We ran WC on a neutral Se vacancy in a sheet of In2SeS (32-atom cell) (remark: doubtful) and found that its electron affinity is 4.6 eV.